Calculated properties

Cs2TcMnAs2 (Pccm, orthorhombic) | r2SCAN+rVV10 | net magnetic moment μ: 0.0 μB per atom
TlCu2(CN)3 (Cm, monoclinic) | r2SCAN | net magnetic moment μ: 0.0 μB per atom
Na4Li (R-3m) | r2SCAN | net magnetic moment μ: 0.0 μB per atom
RbNa5O3 (P4/nmm, tetragonal) | r2SCAN | net magnetic moment μ: 0.0 μB per atom
NbVO3F3 (C2, monoclinic) | r2SCAN+rVV10 (remark: the magnetic order is undecided) | net magnetic moment μ: 0.1 μB per atom
Cs2SbCl6 (P-3m1, trigonal) | r2SCAN | net magnetic moment μ: 0.0 μB per atom
GdAuBi (P6_3/mmc, hexagonal) | r2SCAN | net magnetic moment μ: 0.0 μB per atom
NiS4 (P-1) | r2SCAN+rVV10 | net magnetic moment μ: 0.0 μB per atom
MgSO4·5H2O (P-1) | r2SCAN+D3 | net magnetic moment μ: 0.0 μB per atom
ZrSe2 (P-3m1) | PBE | net magnetic moment μ: 0.0 μB per atom
NaMnH3 (Pm-3m, cubic) | r2SCAN | net magnetic moment μ: 0.8 μB per atom
Rb2CoF6 (Fm-3m, cubic) | r2SCAN+U | net magnetic moment μ: 0.1 μB per atom
MoF3 (Cmmm, orthorhombic) | HSE06 | net magnetic moment μ: 0.0 μB per atom
PbBiFeSe4 (Imm2, orthorhombic) | r2SCAN | net magnetic moment μ: 0.0 μB per atom
NbCoSi (Pnma) | PBEsol | net magnetic moment μ: 0.0 μB per atom
LaAg (Cmcm, orthorhombic) | r2SCAN | net magnetic moment μ: 0.1 μB per atom